compound; symmetry; functional; theoretical Eg^dir [eV]
CsH2I; Pmmn; optB88-vdW; 4.363